First-principles data

compound, symmetry, theory, density of states at the Fermi level [per eV per atom]
monoclinic Ni5Ge3, C2/c, r²SCAN, 0.56
BiFe2OsO8, Cmmm, r2SCAN+U, 0.14
orthorhombic MgZn6Ga, Pmm2, r²SCAN, 0.24
monoclinic La3C3Cl2, P21/c, r²SCAN, 0.32
rhombohedral K2AgEuCl6, R-3m, r2SCAN+rVV10, 0.34
hexagonal TbCuSi, P63/mmc, r²SCAN, 0.39
tetragonal Cr4Ru, I4/m, r²SCAN, 0.54
tetragonal ScHfIn, I4mm, r²SCAN, 0.64
orthorhombic BaPd2Ge2, Cmcm, r²SCAN, 0.28
tetragonal Mg2Au6Ga, P42/mnm, r²SCAN, 0.22
monoclinic Y2W2Si2C, C2/m, r²SCAN, 0.25
orthorhombic Sr3Au4Ga4, Immm, r²SCAN, 0.51
W3O6(P2O7), P21/m, r2SCAN+U, 0.021
orthorhombic La11Ni4Ag9, Cmmm, r²SCAN, 0.85
monoclinic Rh4Ge3P, Pm, r²SCAN, 0.25
Ba2Pd6Sb, C2/m, r²SCAN, 0.60
cubic MgPtTe, F-43m, r²SCAN, 0.13
Ba6IrPt2, R-3, r²SCAN, 0.69
monoclinic As3Se4, C2/m, r2SCAN+rVV10, 0.23
orthorhombic Mg2Rh5Ge, Pbam, r²SCAN, 0.72
orthorhombic Y4PdAu3, Pmm2, r²SCAN, 0.64
tetragonal YHfTiIr2, I-4m2, r²SCAN, 0.87
FeRuIrSi, F-43m, r²SCAN, 0.53
tetragonal Ru2AlSn, P4/mmm, r²SCAN, 0.34
orthorhombic Zr4TiAl3, Pmma, r²SCAN, 0.55
tetragonal Sc2MgRuC, P4/mmm, r²SCAN, 0.33
trigonal TaNbCSe2, P3m1, r2SCAN+rVV10, 0.18
hexagonal Mg3Pt3CuZn2, P-62m, r²SCAN, 0.26
orthorhombic YRhAl3, Pnma, r²SCAN, 0.43
triclinic Ag2PTeSe4, P1, r2SCAN+rVV10, 0.11
La5InGa4, P4/mmm, r²SCAN, 0.46
LaRh3Zn2, P6/mmm, r²SCAN, 0.50